Zn2SSe [P-4m2], -1% biaxial strain in the (001) plane
functional: PBEsol
theoretical energy band gap: 1.6 eV